Computed values

transition-state theory on rev-vdW-DF2//r2SCAN+rVV10 run on clean (110) surface of tungsten, reaction C8H10N* + H2O → PhNMe2 + OH* at a full inhibitor layer of N,N-dimethylaniline (bound by PhNMe2 → C8H10N* + ½ H2; 2.0 per nm²), surface cell area 1.48 nm², p = 10 Pa (remark: r2SCAN+rVV10 missed its lab check on layers' densities and losses; a higher saddle may lie on the way; a lower path may exist) finished: Arrhenius E_a of the reaction from the adsorbed state at 250 °C = 1.27 eV, lg(k/s⁻¹) for the reaction starting from the adsorbed state, 250 °C = -2.3, log10 of the back-reaction rate constant in s⁻¹ at 250 °C = 2.8, log10 of the reaction probability at 250 °C = -14.8
transition-state theory on r2SCAN+rVV10 run on (101) surface of α-cristobalite SiO₂ with 4.9 Si–H bonds per nm², reaction Si-H* + HfCp(NMe2)3 → Si-NMe2* + HfH(C5H5)(NMe2)2 (HfCp(NMe2)3 = (cyclopentadienyl)tris(dimethylamido)hafnium), surface cell area 1.63 nm², p = 10 Pa (remark: this method missed its lab check on sticking probabilities) finished: Arrhenius E_a of the reaction from the adsorbed state at 250 °C = 0.70 eV, log10 A (s⁻¹), reaction from the adsorbed state, 250 °C = 10.6, lg(k/s⁻¹) for the reaction starting from the adsorbed state, 250 °C = 3.8, log10 of the back-reaction rate constant in s⁻¹ at 250 °C = 11.1, log10 of the reaction probability at 250 °C = -10.0
transition-state theory on optB88-vdW//r2SCAN+rVV10 run on clean (111) surface of copper, reaction AlHMe2 → AlMe2* + H* (AlHMe2 = hydridodimethylaluminium) at a full inhibitor layer of aniline (bound by aniline → C6H6N* + ½ H2; 5.4 per nm²), surface cell area 1.48 nm², p = 10 Pa (remark: not checked against measurements; a lower path may exist; an inhibitor lifts off the surface, over an unknown barrier; from a constrained structure, not a true saddle; includes a rearrangement of the surface; the inhibitors move aside, over an unknown barrier; the top may be a constrained point on the way into the layer; with estimated vibrations) finished: Arrhenius E_a of the reaction from the adsorbed state at 250 °C = 0.55 eV, lg(k/s⁻¹) for the reaction starting from the adsorbed state, 250 °C = 7.7, log10 of the reaction probability at 250 °C = -4.7
transition-state theory on optB88-vdW//r2SCAN+rVV10 run on OH-terminated amorphous HfO₂ (6.7 OH nm⁻²), reaction O-H* + GaMe3 → O-GaMe2* + CH4 (GaMe3 = trimethylgallium) at a full inhibitor layer of butanethiol (bound by BuSH + OH* → C4H9S* + H2O; 3.3 per nm²), surface cell area 1.19 nm², p = 10 Pa (remark: not checked against measurements; one patch of a glass that a learned potential made; with estimated vibrations) finished: Arrhenius E_a of the reaction from the adsorbed state at 250 °C = 1.25 eV, lg(k/s⁻¹) for the reaction starting from the adsorbed state, 250 °C = 1.1, log10 of the back-reaction rate constant in s⁻¹ at 250 °C = -1.4, Arrhenius activation energy for desorption of the gaseous product at 250 °C = 0.18 eV, log10 of the first-order rate constant for desorption of the gaseous product in s⁻¹ at 250 °C = 10.9, log10 of the reaction probability at 250 °C = -9.1
transition-state theory on r2SCAN+rVV10 run on OH-terminated amorphous Ta₂O₅ (4.7 OH nm⁻²), reaction [C2H5O]* + MoCl5 → Cl* + [C2H5O]MoCl4 at a full inhibitor layer of ethanol (bound by EtOH + OH* → C2H5O* + H2O; 4.7 per nm²), less one molecule per cell,, surface cell area 1.27 nm², p = 10 Pa (remark: not checked against measurements; from a constrained structure, not a true saddle; one patch of a glass that a learned potential made; the slab has a lower form; the top may be a constrained point on the way into the layer; with estimated vibrations) finished: Arrhenius E_a of the reaction from the adsorbed state at 400 °C = 0.89 eV, log10 A (s⁻¹), reaction from the adsorbed state, 400 °C = 11.9, lg(k/s⁻¹) for the reaction starting from the adsorbed state, 400 °C = 5.3
transition-state theory on rev-vdW-DF2//r2SCAN+rVV10 run on bare TiN(100) surface, reaction [C6H6N]* + InCp → C5H5* + [C6H6N]In (InCp = (cyclopentadienyl)indium) at a full inhibitor layer of aniline (bound by aniline → C6H6N* + ½ H2; 4.5 per nm²), surface cell area 1.78 nm², p = 10 Pa (remark: not checked against measurements; from a constrained structure, not a true saddle; its electronic state is in doubt; with estimated vibrations) finished: Arrhenius E_a of the reaction from the adsorbed state at 250 °C = 4.19 eV, lg(k/s⁻¹) for the reaction starting from the adsorbed state, 250 °C = -27.8
transition-state theory on optB88-vdW//r2SCAN+rVV10 run on amorphous Si3N4 with 4.3 NH2 and 4.3 NH per nm², carrying the product of N-H* + MoCp2H2 → N-MoH2(C5H5)* + CpH, reaction MoH2(C5H5)* + H2 → MoH3(C5H5)* + H* (with that H on an atom that held the fragment), 1.16 nm² cell, gas at 10 Pa (remark: not checked against measurements; includes a rearrangement of the surface; its edge-sharing tetrahedra may be unusually reactive; one patch of a glass that a learned potential made; the slab has a lower form) finished: Arrhenius E_a of the reaction from the adsorbed state at 250 °C = 0.79 eV, lg(k/s⁻¹) for the reaction starting from the adsorbed state, 250 °C = 5.6, lg(r_f / s⁻¹) per site, reverse reaction excluded, T = 250 °C = -4.1
transition-state theory on optB88-vdW//r2SCAN+rVV10 run on Mo(110), with half a layer of O in threefold hollows (2×1), reaction [C4H9S]* + Hf(NMe2)4 → NMe2* + [C4H9S]Hf(NMe2)3 (Hf(NMe2)4 = tetrakis(dimethylamido)hafnium) at a full inhibitor layer of butanethiol (bound by BuSH → C4H9S* + ½ H2; 5.0 per nm²), 1.82 nm² cell, gas at 10 Pa (remark: not checked against measurements; from a constrained structure, not a true saddle; with estimated vibrations) finished: Arrhenius E_a of the reaction from the adsorbed state at 250 °C = 3.50 eV, lg(k/s⁻¹) for the reaction starting from the adsorbed state, 250 °C = -26.0, log10 of the reaction probability at 250 °C = -37.1
transition-state theory on optB88-vdW//r2SCAN+rVV10 run on hydrogen-terminated silicon (110) surface with one H atom on each topmost Si, reaction Si-H* + MoO2Cl2 → Si-Cl* + MoHO2Cl, surface cell area 1.25 nm², p = 10 Pa (remark: r2SCAN+rVV10 missed its lab check on sticking probabilities) finished: Arrhenius E_a of the reaction from the adsorbed state at 250 °C = 1.29 eV, lg(k/s⁻¹) for the reaction starting from the adsorbed state, 250 °C = -0.5, log10 of the back-reaction rate constant in s⁻¹ at 250 °C = 3.9, log10 of the reaction probability at 250 °C = -13.5
transition-state theory on optB88-vdW//r2SCAN+rVV10 run on Cu₂O(100) with 5.6 μ-OH per square nanometre (modelling native copper oxide) carrying the O-WCl₄* from O-H* + WCl₅ → O-WCl₄* + HCl, reaction WCl4* + H2 → WHCl3* + HCl, surface cell area 1.43 nm², p = 10 Pa (remark: not checked against measurements) finished: Arrhenius E_a of the reaction from the adsorbed state at 250 °C = 1.16 eV, lg(k/s⁻¹) for the reaction starting from the adsorbed state, 250 °C = 2.0, log10 of the back-reaction rate constant in s⁻¹ at 250 °C = 9.9, Arrhenius activation energy for desorption of the gaseous product at 250 °C = 0.38 eV, log10 of the first-order rate constant for desorption of the gaseous product in s⁻¹ at 250 °C = 11.2, log10 of the reaction probability at 250 °C = -13.9
transition-state theory on r2SCAN+rVV10 run on Ru(0001), with a quarter layer of O in hcp hollows (2×2), reaction [C4H9S]* + HfCl4 → Cl* + [C4H9S]HfCl3 at a full inhibitor layer of butanethiol (bound by BuSH → C4H9S* + ½ H2; 5.7 per nm²), 1.76 nm² cell, gas at 10 Pa (remark: not checked against measurements; from a constrained structure, not a true saddle; the top may be a constrained point on the way into the layer; with estimated vibrations) finished: Arrhenius E_a of the reaction from the adsorbed state at 250 °C = 2.22 eV, log10 A (s⁻¹), reaction from the adsorbed state, 250 °C = 12.1, lg(k/s⁻¹) for the reaction starting from the adsorbed state, 250 °C = -9.4, log10 of the reaction probability at 250 °C = -23.5
transition-state theory on optB88-vdW//r2SCAN+rVV10 run on bare NiSi(010), in the setting Pnma, whose b is the shortest axis, reaction [C4H9S]* + Ru(tmm)(CO)3 → [C4H9S]Ru(tmm)(CO)2* + CO (Ru(tmm)(CO)3 = tricarbonyl(trimethylenemethane)ruthenium) at a full inhibitor layer of butanethiol (bound by BuSH → C4H9S* + H*; 4.4 per nm²), 1.13 nm² cell, gas at 10 Pa (remark: not checked against measurements; a higher saddle may lie on the way; from a constrained structure, not a true saddle; the slab has a lower form; with estimated vibrations) finished: Arrhenius E_a of the reaction from the adsorbed state at 250 °C = 2.77 eV, lg(k/s⁻¹) for the reaction starting from the adsorbed state, 250 °C = -15.7, log10 of the back-reaction rate constant in s⁻¹ at 250 °C = 3.7, log10 of the reaction probability at 250 °C = -27.0